Simulation summary

| compound | space group | system | functional | remark | result |
|---|---|---|---|---|---|
| InGa2Sb3As6 | P3m1 | in the unit cell of InGa2Al3As6 | PBEsol | - | electronic DOS in a window of about ±0.4 eV centered on the Fermi energy 0.407 states/eV per atom |
| Zr2Ti3Ge4 | P21/c | at 2 GPa | r2SCAN | - | electronic DOS in a window of about ±0.4 eV centered on the Fermi energy 0.577 states/eV per atom |
| NbSTe | Cm | at 3 GPa | optB86b-vdW | doubtful: the average over energy may be far from the value at the Fermi level itself, and can even change the other way | electronic DOS in a window of about ±0.4 eV centered on the Fermi energy 0.703 states/eV per atom |
| TaGe2 | Pnma | - | PBEsol | - | electronic DOS in a window of about ±0.4 eV centered on the Fermi energy 0.468 states/eV per atom; shear modulus (VRH average) 101.1 GPa; E_VRH 249.6 GPa; ν_H 0.234; v_L (polycrystal) 5.172 km/s; aggregate shear-wave velocity V_S 3.048 km/s |
| In3AsSb2 | P-3m1 | +1.6% uniaxial strain parallel to [0001] | r2SCAN | - | electronic DOS in a window of about ±0.4 eV centered on the Fermi energy 0.492 states/eV per atom; energy relative to the unstrained structure 1.342 meV per atom; σ (uniaxial, tension positive) 0.939 GPa |
| Pt12CuNi2 intermetallic | I4/m | - | PBEsol | - | electronic DOS in a window of about ±0.4 eV centered on the Fermi energy 1.429 states/eV per atom; degree of spin polarisation around E_F -8.96 %; largest on-site spin moment 0.399 μB |
| bismuth selenide Bi4Se3 | R-3m | in the unit cell of Sb4Se3 | rev-vdW-DF2 | - | electronic DOS in a window of about ±0.4 eV centered on the Fermi energy 0.188 states/eV per atom |
| Be12Ta | I4/mmm | - | PBEsol | - | electronic DOS in a window of about ±0.4 eV centered on the Fermi energy 0.191 states/eV per atom |
| vanadium diselenide (VSe2) | P-3m1 | moments aligned ferromagnetically | AM05+SOC | - | electronic DOS in a window of about ±0.4 eV centered on the Fermi energy 0.682 states/eV per atom; largest on-site spin moment 0.002 μB |
| titanium cobalt boride TiCoB2 | P2_1/c | - | vdW-DF | - | electronic DOS in a window of about ±0.4 eV centered on the Fermi energy 0.587 states/eV per atom |
| Zr3S2Se2Te2 | P3m1 | P3m1 ordering, 17% unlike pairs | rev-vdW-DF2 | - | electronic DOS in a window of about ±0.4 eV centered on the Fermi energy 0.302 states/eV per atom; total energy with respect to the P3m1 configuration with 33% unlike-atom pairs 3.812 meV per atom |
| Ti5Ru6 intermetallic | Immm | -1% (100) biaxial strain | PBEsol | - | electronic DOS in a window of about ±0.4 eV centered on the Fermi energy 0.695 states/eV per atom; energy relative to the unstrained structure 3.450 meV per atom; average in-plane normal stress (+ tensile, − compressive) -3.396 GPa |
| ordered Hf0.5Ti0.5Ag5 | I4/mmm | +0.5% uniaxial strain parallel to [001] | PBEsol | - | electronic DOS in a window of about ±0.4 eV centered on the Fermi energy 0.558 states/eV per atom; energy relative to the unstrained structure 0.112 meV per atom; σ (uniaxial, tension positive) 0.339 GPa |
| SiSeS | P4/mbm | - | mBEEF | - | electronic DOS in a window of about ±0.4 eV centered on the Fermi energy 0.162 states/eV per atom |
| VPt2 | I41/amd | - | r2SCAN | - | electronic DOS in a window of about ±0.4 eV centered on the Fermi energy 0.867 states/eV per atom |
| V4MnMo3 intermetallic | Im-3m | - | optB88-vdW | - | electronic DOS in a window of about ±0.4 eV centered on the Fermi energy 0.712 states/eV per atom |
| TaNb2MoW12 intermetallic | Fmmm | at 8 gigapascals | BEEF-vdW | - | electronic DOS in a window of about ±0.4 eV centered on the Fermi energy 0.427 states/eV per atom |
| TaMoW2Co8 intermetallic | P3m1 | - | WC | doubtful: the average over energy may be far from the value at the Fermi level itself, and can even change the other way | electronic DOS in a window of about ±0.4 eV centered on the Fermi energy 1.466 states/eV per atom |
| Zr2Pt2Se5Te3 | P3m1 | -1.2% biaxial strain in the (0001) plane | r2SCAN+D3(BJ) | - | electronic DOS in a window of about ±0.4 eV centered on the Fermi energy 0.265 states/eV per atom; energy relative to the unstrained structure 3.238 meV per atom; average in-plane normal stress (+ tensile, − compressive) -1.749 GPa |
| TiIr2 intermetallic | I4_1/amd | - | TASK | - | electronic DOS in a window of about ±0.4 eV centered on the Fermi energy 0.587 states/eV per atom |
| Ti8FeCo3In4 intermetallic | P1 | at 8 gigapascals | HSE06 | - | electronic DOS in a window of about ±0.4 eV centered on the Fermi energy 0.468 states/eV per atom |
| Hf4TaSe8Te2 | P3m1 | - | rev-vdW-DF2 | - | electronic DOS in a window of about ±0.4 eV centered on the Fermi energy 0.296 states/eV per atom |
| Pd5S5O3 | Cm | in the unit cell of Ni5S5O3 | PBEsol | - | electronic DOS in a window of about ±0.4 eV centered on the Fermi energy 0.364 states/eV per atom |
| copper aluminum fluoride CuAlF6 | P3 | - | r2SCAN | - | electronic DOS in a window of about ±0.4 eV centered on the Fermi energy 0.210 states/eV per atom; degree of spin polarisation around E_F -2.32 %; largest on-site spin moment 1.208 μB |
| ordered Zr2Al0.5In0.5 | Cm | - | PBEsol | - | electronic DOS in a window of about ±0.4 eV centered on the Fermi energy 0.964 states/eV per atom; energy relative to the P-6m2 ordering -4.836 meV per atom |
| iron palladium antimonide FePd5Sb | P4/mmm | -2.25% uniaxial strain parallel to [110] | HSEsol | - | electronic DOS in a window of about ±0.4 eV centered on the Fermi energy 0.207 states/eV per atom; largest on-site spin moment 3.920 μB |
| Fe7Co5PdNi intermetallic | P4mm | - | r2SCAN | - | electronic DOS in a window of about ±0.4 eV centered on the Fermi energy 0.583 states/eV per atom; degree of spin polarisation around E_F -57.70 %; largest on-site spin moment 3.112 μB |
| zirconium titanium iron arsenide Zr2Ti2Fe2As3 | P1 | - | HSE06 | - | electronic DOS in a window of about ±0.4 eV centered on the Fermi energy 0.352 states/eV per atom |
| SnGeSeTe3 | Cmc2_1 | - | LDA | - | electronic DOS in a window of about ±0.4 eV centered on the Fermi energy 0.355 states/eV per atom |
| yttrium cobalt aluminum boride Y2Co6Al3B | P-6m2 | - | optB88-vdW | - | electronic DOS in a window of about ±0.4 eV centered on the Fermi energy 0.981 states/eV per atom |
| gadolinium manganese oxide Gd2Mn2O7 | C2/m | - | PBEsol | - | electronic DOS in a window of about ±0.4 eV centered on the Fermi energy 0.301 states/eV per atom; degree of spin polarisation around E_F 83.68 %; largest on-site spin moment 6.824 μB |
| Ta2Sn3S6Se4 | P3m1 | at 1 gigapascals | OFR2 | - | electronic DOS in a window of about ±0.4 eV centered on the Fermi energy 0.271 states/eV per atom |